{"formula": "vapor-phase oxidative addition (OA) step CoCl2 + CH3OH → CoH(CH3O)Cl2", "xc": "PW6B95-D3(BJ)//ωB97X-D3(BJ)", "remark": "the same calculation in ωB97M-V missed its lab check on activation energies", "enthalpy barrier at 298 K with respect to the free reactants on the doublet potential energy surface [kJ mol⁻¹]": 250.1}
{"formula": "h-BN", "sg": "P63/mmc", "case": "B on N's site next to Mg on B's site, at the measured lattice, charge +2, spin 1/2, about Cs symmetry, nucleus: Mg with 3 N at 2.15 to 2.18 Å and 1 B at 2.28 Å, part of the defect, 2.28 Å from the atom with the most spin", "xc": "PBEsol on HSE06 geometries", "net spin within the atom's Voronoi cell [electrons]": 0.071}